compound & space group & functional & net magnetic moment μ [μB per atom] \\
\hline
Cu3SeBr2 & Imm2 & r2SCAN & 0.00 \\
B3C3Sc & P-62m & r2SCANh & 0.00 \\
Mg12Cd2SnTe16 & Imm2 & r2SCAN+rVV10 & 0.00 \\
Pd17Tl7 & P4/mmm & r2SCAN & 0.00 \\